DFT results

With rev-vdW-DF2, we obtain for the in-layer H interstitial defect in free-standing ML 2H-MoTe₂ (remark: not checked against measurements) a formation energy for charge state q = 0, with H₂ gas as the source of 0.77 eV.
With DFT (PBEsol), we obtain for boron interstitial at the coincident-site interface joining Al₃Sc(111) to the O-terminated α-quartz-type SiO₂(0001) face (area per solute 0.87 nm², supercell with 3:4 surface cells, rotation angle 30°, in-plane strains in SiO₂ of 1.7% and 1.7%) (remark: the same calculation in r2SCAN missed its lab check; an idealized interface, with no sites tried inside the SiO2; the partner has distorted; a lower structure may exist; the conductor would break within itself first; the fracture surfaces are metastable; the bare oxygen-rich face may have a lower form) an effect of solute on work of separation, per solute atom, Rice-Wang (positive = cohesion-enhancing, negative = embrittling), Al₃Sc-side fracture surface carrying the solute of 0.67 eV.
With r2SCAN+rVV10, we obtain for In-substituted polar orthorhombic Hf₀.₅Zr₀.₅O₂ with In on 18.8% of cation sites and 4.69% of the O sites vacant to compensate it (stress-free, Hf₁₃Zr₁₃In₆O₆₁ SQS supercell, one configuration) (remark: the polar phase is strongly distorted; a more distorted form of the stress-free polar phase is lower) an effective coordination number (ECN) of In of 6.3, a mean bond length around In of 2.208 Å, an effective coordination number (ECN) of Hf of 6.6, a mean bond length around Hf of 2.128 Å, an effective coordination number (ECN) of Zr of 6.4 and a mean bond length around Zr of 2.132 Å.
With ωB97M-V//ωB97X-D3(BJ), we obtain for gaseous RhCp(CO)(OH2)⁺ (cation of: aqua(carbonyl)(cyclopentadienyl)rhodium) a ground-state spin multiplicity (2S + 1) of 2.
With LAK on r2SCAN geometries, we obtain for an H atom (of a hydroxyl; nearest O at 1.048 and 1.47 Å; its O has In at 2.17 Å (which has 6 O), In at 2.19 Å (3 O)) at interstitial H (charge -1; as a hydroxyl; nearest metals Ga at 2.2 Å, In at 2.6 Å, In at 2.6 Å, Zn at 2.9 Å and In at 3.4 Å) in a-InGaZnO₄ (cooling rate 270 K/ps) (remark: such values missed their lab check, which had only other elements; a learned potential made the glass; it may ionize in a larger cell; metals trap two of the electrons, and in HSE06 such forms are almost never as stable as charge +1) a ²H NMR quadrupolar coupling parameter C_Q of 0.100 MHz and a quadrupolar asymmetry parameter η_Q of 0.26.
With LAK ΔSCF on r2SCAN geometries, we obtain for a Ga atom (neighbours O at 1.79, 1.84, 1.85 and 1.87 Å; nearest metal Zn at 2.63 Å) in amorphous phase of In-Ga-Zn-O with 1:1:2 cation stoichiometry (non-defective cell, melt-quench realization 6) (remark: not checked against measurements; a learned potential made the glass) a core-electron binding energy shift ΔCEBE of Ga 2p from the Ga mean in the defect-free film of -0.45 eV.
Calculations on the gas-phase dissociative ionization e⁻ + AlMe(OiPr) → AlMe⁺ + OiPr + 2 e⁻ with B2GP-PLYP-D3(BJ)//ωB97X-D3(BJ) (remark: not checked against measurements) yield a thermodynamic threshold energy at 0 K of 11.19 eV.
Calculations on a Cu interstitial defect in trigonal Te with DD-RSH-CAM yield a distance between Cu and its nearest neighbor Te in the +1 charge state of 2.64 Å.
Calculations on aqueous-phase [Zr(C₂O₄)₂(H₂O)₄] (square antiprismatic, singlet, ligand bound by 4 carboxyl O; ligand, in any protonation state: oxalate) with B3LYP-D4/C-PCM with no outer waters yield a minimum Zr–O_carboxyl bond distance of 2.138 Å, a largest distance from Zr to a coordinated carboxyl O atom of 2.175 Å, a minimum Zr–O(H2O) bond distance of 2.290 Å and a largest Zr–O_w bond distance of 2.303 Å.
With r2SCAN+rVV10//rev-vdW-DF2, we obtain for splitting of chemisorbed SiBrCH₃ into adsorbed SiCH₃ and a bromine adatom on Si-terminated TaSi₂(10-12) (remark: not checked against measurements) a ΔE_r (each adsorbed species calculated separately) of -0.85 eV.
Calculations on the gas-phase protolysis TaF5 + HN(CH3)2 → Ta(N(CH3)2)F4 + HF with r2SCAN-D4//ωB97X-D3(BJ) (remark: the same calculation in ωB97M-V missed its lab check on transition metals' reaction enthalpies) yield a reaction enthalpy ΔH_r (298 K) of 55.3 kJ mol⁻¹.
Calculations on an O atom (bonded to 1 In, 1 Ga and 2 Zn at 1.95 to 2.20 Å) in amorphous In-Ga-Zn oxide (In:Ga:Zn = 1:3:2) (defect-free, quenched sample 3) with DFT (r2SCAN) (remark: such values missed their lab check; a learned potential made the glass) yield an electric quadrupole coupling constant C_Q of the O-17 nucleus of -2.04 MHz and a quadrupolar asymmetry parameter η_Q of 0.87.
With r2SCAN+rVV10 on rescaled rev-vdW-DF2 geometries, we obtain for Cu-substituted Pd(111) (one host atom replaced in the top layer) (remark: the same calculation in rev-vdW-DF2 missed its lab check on pure metals) a substitution energy E_sub (Cu on the Pd site, elemental solid reference states) of -0.15 eV and an impurity segregation energy, E(this site) − E(same site type 4.5 Å deep) of 0.12 eV.
Calculations on a 5-layer stack of BN in Ab Bc Ca Bc Cb stacking (stacking written from the bottom layer up, anion sites capitalized) with DFT (LDA) (remark: not checked against measurements) yield a lattice constant a (taken from the isolated layer and kept fixed) of 2.489 Å, a potential step (top vacuum minus bottom vacuum) of 147.7 mV and a vertical 2D polarization (up is positive) of 1.308 pC/m.
With r2SCAN+rVV10, we obtain for an As atom (bonded to 3 H, and to Co of the surface) of intact adsorbed AsH3 on adsorbate-free CoSi₂(111) cut to expose an intact Si-Co-Si sandwich layer (0.91 nm⁻² coverage) an As-H bond distance of 1.51 Å, an As–Co bond length to the surface of 2.29 Å and a height h above the top non-H atom of the adsorbate-free slab of 1.9 Å.
With r2SCAN+rVV10, we obtain for the band of the antisymmetric C-H stretch of CH3 bonded to N (the higher in wavenumber of 2 such; 3 modes per cell) at the reacting site before the step O-Hf(C5H5)(NMe2)2* → O-HfH(C5H5)(NMe2)* + MeN=CH2 (earlier: HfCp(NMe2)3 binds at O-H and loses NMe2 as HNMe2) on SiO₂(101) (α-cristobalite, 4.9 single silanols/nm²) (1.6 nm² per periodic cell) (remark: such values missed their lab check in r2SCAN+rVV10) a lowest harmonic frequency in the band of 3086 cm^-1, a highest harmonic frequency in the band of 3109 cm^-1, a harmonic frequency ω seen with the IR field perpendicular to the surface plane of 3108 cm^-1 and a harmonic frequency for in-plane polarization of 3097 cm^-1.
Calculations on Ge-doped rutile TiO₂ (7 Ge replacing Ti in 8 formula units) (one quasi-random cell, stress-free, space group Immm, the ideal rutile cell's axes a ≤ b) with DFT (LDA) (remark: the same calculation in PBEsol on the r2SCAN+rVV10 structure missed its lab check) yield an optical dielectric constant along the a axis of 4.52, an ε_∞ along b of 4.52 and an optical-frequency dielectric constant for E ∥ c of 4.99.
Calculations on a shorted capacitor of wurtzite Al0.67Sc0.33N (0001) between Ti(0001) electrodes (8 cation planes thick, ordered alloy with zigzag chains of the rarer cation, hcp Ti strained to fit the film, single domain, planes counted from the interface that the polarization points away from) with r2SCAN+rVV10 (remark: not checked against measurements; an electrode reconstructed; an interface reacted) yield a layer-projected DOS at the Fermi energy, cation layer 7 of 0.033 per eV per cation and a layer-projected DOS at the Fermi energy, cation layer 8 of 0.12 per eV per cation.
With ωB97M-V//ωB97X-D3(BJ), we obtain for the gas-phase dissociation Ge(SiCl3)Cl3 → GeCl3 + SiCl3 (remark: not checked against measurements) a bond dissociation energy at 0 K of 2.93 eV.
Calculations on O-site N in amorphous Ga-Zn mixed oxide ([Ga]:[Zn] = 1:2) (at the oxygen site with four zinc nearest neighbours at 1.90, 1.92, 1.95 and 2.04 Å prior to defect formation) with DD-PBE0 (remark: a learned potential made the glass; not checked against measurements, and a related check on crystals missed; a single hole may be bound too weakly; one site in one model) yield a trap depth E_c − E_t (1+/0) of 2.07 eV, a trap depth E_c − E_t (0/1-) of 1.68 eV, a trap level E_t − E_v (1+/0) of 2.07 eV and a trap level E_t − E_v (0/1-) of 2.46 eV.
With HSE06 + transition-state theory with a kT/h prefactor, we obtain for a threefold-coordinated C atom on a top-layer Si site (three C neighbors, one dangling bond) near the polar 4H-SiC/SiO₂ interface in model 4 (0.9 Å into the 4H-SiC from interface 1, the Si face, (0001), of 4H-SiC against SiO2, total charge +1, reaction: C-H + H in a bond of the channel → bare C + H2) (remark: one path at one site in one model; the bonds that change differ from those named; the reactants have a lower arrangement; this method missed its lab check) a log10 of the zero-point-energy-corrected forward reaction frequency in Hz (s⁻¹) at 125 °C of -7.5 and a log10 of the zero-point-energy-corrected forward reaction frequency in Hz (s⁻¹) at 400 °C of 1.1.
With RPBE on rescaled r2SCAN geometries, we obtain for a freestanding [001]-oriented nanowire, 0.63 nm in diameter, of MoSi₂ (No. 139) (18-atom Mo₆Si₁₂ repeat unit) (remark: not checked against measurements) an energy per atom relative to the bulk crystal at 0 K of 1.089 eV/atom and an excess energy per unit nominal surface area at 0 K of 2.01 J/m².
With PBE0-D3(BJ), we obtain for gaseous ScCp2(OMe) a dipole moment of 0.58 D, a HOMO energy level of -6.12 eV, a calculated HOMO-LUMO separation of 4.85 eV, a zero point energy of 550.3 kJ mol⁻¹, a S° at T = 298 K of 477 J/(mol K) and a strongest IR band position (harmonic) of 1208 cm^-1.
Calculations on substitutional Be on the Ga site in GaAs (1E20 defects/cc, defect charge -1, free-carrier scattering off) with HSE06 (partly with r2SCAN force constants) + T-matrix and Boltzmann transport (remark: the same calculation in r2SCAN missed its lab check on dopants that give free carriers; the defect's scattering is probably a little low) yield a κ_ph at 300 K for a 20 nm phonon-boundary scattering length of 6.25 W m-1 K-1, a κ_ph at 300 K for a 100 nm phonon-boundary scattering length of 13.2 W m-1 K-1 and a κ_ph at 300 K for a 1000 nm phonon-boundary scattering length of 24.8 W m-1 K-1.
With r2SCAN-D4//PBE0-D3(BJ), we obtain for the gas-phase reaction AlF3(OMe2) → AlF3 + Me2O (remark: this method missed its lab check) a bond dissociation enthalpy at 298 K of 149.3 kJ mol⁻¹.
With DFT (r2SCAN), we obtain for B at the Σ9 (221)[1-10] symmetric tilt grain boundary in fcc Cu (1.3 solute atoms per nm²) (remark: this method missed its lab check) a lowest segregation energy E_seg,min with respect to the most stable solute site in bulk Cu (negative if bound) of -1.36 eV.
Calculations on substitutional Ca on the Al site in AlN (spin state with total moment 2 μB for defect charge +1 and 1 μB for defect charge 0) with DFT (r2SCAN) (remark: such values missed their lab check) yield an effective vibrational energy ħΩ of the charge +1 state along the +1/0 configuration coordinate of 38 meV, a Franck–Condon relaxation energy in charge state 0 after a vertical transition from charge state +1 of 0.40 eV, a Huang–Rhys factor S for relaxation in charge state 0 from the geometry of charge state +1 of 6.7, an effective vibrational energy ħΩ of the charge 0 state along the +1/0 configuration coordinate of 42 meV and a luminescence band width at 0 K for capture of an electron by the defect with charge +1 of 0.39 eV.
With hybrid DFT (HSE06), we obtain for Ga on Si's site next to Ga on Si's site in diamond cubic Si (Fd-3m) (charge -1, spin 1/2, about D3d symmetry, nucleus: Si with 3 Si at 2.34 to 2.36 Å and 1 Ga at 2.38 Å, 2.38 Å from the atom with the most spin, mean of 6 alike) (remark: the isotropic part lacks core polarization) a smallest-magnitude principal value of the ²⁹Si hyperfine tensor of -2.27 MHz, a ²⁹Si principal hyperfine coupling constant (intermediate in magnitude) of -3.08 MHz and a largest-magnitude principal value of the ²⁹Si hyperfine tensor of -11.2 MHz.
With r2SCAN+rVV10//rev-vdW-DF2, we obtain for an adlayer of OH on Al/Co-terminated CoAl(110) (0.91 nm² cell) (remark: not checked against measurements; the surface itself rearranges; lies above a mixture of thinner and denser layers in rev-vdW-DF2; the slab's lower magnetic state isn't used) an average formation energy per adsorbate at a coverage of 11.0 nm⁻², relative to gas-phase H₂O and H₂ of -0.95 eV.
With r2SCAN+rVV10 on rev-vdW-DF2 geometries, we obtain for an ordered monolayer of the sulfonic acid C8H18O3S (R-SO3H → RSO3* + H*, R = octyl, H* on a surface anion) on unmodified ZrO₂(-111) in the monoclinic phase (4.51 molecules/nm², 2 per cell) (remark: this kind of calculation missed its lab check; such changes were mostly too negative) a work function change upon coating (vacuum level shift, no band bending) of -0.39 eV.
Calculations on an O atom (bonded to 1 In, 1 Ga and 1 Zn; to 1 In and 2 Ga without the defect; 1.71 Å from the defect) at interstitial H (charge +1; as a hydroxyl; nearest metals Ga at 2.4 Å, In at 2.6 Å, In at 2.9 Å, Zn at 3.0 Å and Ga at 3.1 Å) in amorphous phase of In-Ga-Zn-O with 2:3:1 cation stoichiometry with HSE06 on r2SCAN geometries (remark: such values missed their lab check; a learned potential made the glass; includes a lasting rearrangement of the glass) yield an electric quadrupole coupling constant C_Q of the O-17 nucleus of 3.46 MHz.
Calculations on 4H-SiC (space group P6₃mc) in which Sn replaces 2.78% of the Si atoms (1.3×10²¹ cm⁻³) (periodic neutral impurity centers of 3m symmetry, hexagonal site with a first shell of 4 C, pristine r2SCAN lattice vectors, non-SOC calculation) with TASK on r2SCAN geometries (remark: the same calculation in HSE06 missed its lab check; another form is close in energy, and other methods may prefer it) yield a calculated dopant-induced band-gap change ΔE_g between host-derived band edges of -0.014 eV.